[r²SCAN+rVV10] C17H14BFN2O2 [P21, #4]: shortest H–N bond length = 1.01 angstrom, shortest C–H bond length = 1.08 angstrom, shortest C–O bond length = 1.31 angstrom, shortest C–N bond length = 1.35 angstrom, minimum C–C interatomic distance = 1.39 angstrom, shortest B–F bond length = 1.41 angstrom
[r2SCAN] EuCN2 (europium carbodiimide) [Pnma, #62]: electron effective mass along b = 0.53 m_0, electron effective mass along c = 0.67 m_0, conduction-band effective mass along a = 1.3 m_0
[r2SCAN] Sr12Ag6Al [Im-3, #204]: Re εr at 633 nm wavelength = -6.3, imaginary permittivity ε″ at 633 nm = 11
[r²SCAN shifted to the HSE06 gap] NpTi2O6 [C2/m, #12]: long-wavelength limit of the optical refractive index n∞ = 2.16, high-frequency dielectric constant = 4.68, n at 589 nm = 2.22, Δn(λ → ∞) = 0.025, refractive-index anisotropy at 589 nm = 0.027, Abbe number = 27
[r2SCAN] Ta4Ru5Ga [P4/mmm]: mean imaginary part of the interband dielectric function from 800 to 2500 nm = 38
[r2SCAN] Ba3Bi2ScO9 [P-3m1, #164]: N(EF) with SOC = 0.14 per eV per atom
[r2SCAN] Rb2Zr(PO4)2 [P-3, #147]: mean Bader atomic volume of rubidium = 26.7 Å3, mean Bader atomic volume of zirconium = 10.0 Å3, mean Bader atomic volume of phosphorus = 2.7 Å3, mean Bader atomic volume of oxygen = 17.2 Å3
[r2SCAN] Sc3Ru2Cu [Cmmm, #65]: interband part of Im ε(ω) at a photon energy of 0.5 eV = 77, interband part of Im ε(ω) at a photon energy of 0.75 eV = 60, interband part of Im ε(ω) at a photon energy of 1 eV = 32, interband part of Im ε(ω) at a photon energy of 1.25 eV = 20, interband part of Im ε(ω) at a photon energy of 1.5 eV = 16, interband part of Im ε(ω) at a photon energy of 2 eV = 15
[r2SCAN] KAlGe3O8 [Cm, #8]: valence-band hole effective mass at an angle of 19° to a = 1.6 m_0, effective hole mass parallel to b = 3.0 m_0, mh* (19° from c*) = 3.4 m_0
[r²SCAN+rVV10] CdSnSbP [I212121, #24]: shortest Sn–P bond length = 2.57 angstrom, shortest Cd–P bond length = 2.60 angstrom, shortest Sn–Sb bond length = 2.78 angstrom
[r²SCAN+rVV10] NaH2AsO4·H2O [P21/m, #11]: hull distance = 0.0 meV per atom, atomisation energy per atom = 3.88 eV per atom, density = 2.74 g/cc; vs lab value: NaH2AsO4(H2O) (orthorhombic): density = 2.535 g/cm³
[r2SCAN] Hf4Ti2Ga3C3 [C2/c]: E_f = -0.84 eV per atom